compound & symmetry & functional & result \\
\hline
rhombohedral intermetallic Sr9Ni2Pd19 & R-3m, rhombohedral & DFT-r2SCAN & density 8.28 g/cm³; energy above competing phases 23 meV/atom; cohesive energy 4.02 eV/atom; states at Fermi level 0.34 per eV per atom \\
monoclinic silver indium zirconium telluride AgInZrTe4 & Cm, monoclinic & r2SCAN+rVV10 & density 6.04 g/cm³; energy above competing phases 36 meV/atom; cohesive energy 3.72 eV/atom; states at Fermi level 0.11 per eV per atom \\
tetragonal erbium hafnium zinc silicide ErHfZnSi2 & P4/mbm, tetragonal & DFT-r2SCAN & formation energy -0.66 eV per atom \\
monoclinic ruthenium rhodium indium antimonide RuRhInSb4 & P2_1/c, monoclinic & r2SCAN+rVV10 & density 8.19 g/cm³; energy above competing phases 59 meV/atom; cohesive energy 4.07 eV/atom \\